Computed values

When atomic oxygen incorporated interstitially just below the (111)-oriented Pt surface (5 O adatoms per cell (10.6 nm⁻²), the most weakly bound one moved to its preferred subsurface site no deeper than 2.15 Å while the rest remain adsorbed) is calculated with RPBE on rescaled rev-vdW-DF2 geometries (remark: the same calculation in rev-vdW-DF2 missed its lab check on pure metals; the layer reconstructs the surface, and other reconstructions may be lower), the energy with respect to surface-adsorbed O is 0.90 eV.
We ran r2SCAN+rVV10 on rescaled rev-vdW-DF2 geometries on subsurface interstitial O under the Ru(10-11) surface (the most weakly bound atom of an adsorbed layer of 10.6 O atoms/nm² (7 per cell), with the others left on the surface, most stable site 2.15 to 4.3 Å deep) (remark: the same calculation in rev-vdW-DF2 missed its lab check on pure metals) and found that its energy with respect to surface-adsorbed O is 2.85 eV.
We ran RPBE on rescaled rev-vdW-DF2 geometries on O absorbed interstitially just beneath the CoSi₂(110) surface with Co/Si termination (least tightly bound of 8 adsorbed O per cell (9.9 per nm²), incorporated at its most favorable site 2.15 to 4.3 Å into the slab, with the others kept on the surface) (remark: the same calculation in rev-vdW-DF2 missed its lab check on pure metals) and found that its energy with respect to surface-adsorbed O is 2.61 eV.
We ran rev-vdW-DF2 on C49-TiSi₂(021), Si termination, with O in a subsurface interstitial site (axes a < c < b, the most weakly bound atom of an adsorbed layer of 4.9 O atoms/nm² (4 per cell), with the others left on the surface, most stable site 2.37 to 4.73 Å deep) (remark: this method missed its lab check on pure metals; the real surface would probably be partly covered by its own adatoms) and found that its energy with respect to surface-adsorbed O is 3.01 eV.